glassy InGaZnO4, In atom (bonded to 4 O; to 5 O without the defect; 3.93 Å from the defect) at interstitial H (charge -1; as a hydroxyl; nearest metals Ga at 2.3 Å, Ga at 2.4 Å, Zn at 2.4 Å, In at 2.6 Å and Zn at 2.7 Å) | HSE06 on r2SCAN geometries (remark: such values missed their lab check, which had only other elements; a learned potential made the glass; it may ionize in a larger cell; metals trap two of the electrons, and in HSE06 such forms are almost never as stable as charge +1; includes a lasting rearrangement of the glass; the sign means little, as η is near 1) | quadrupole coupling C_Q of ¹¹⁵In: -45 MHz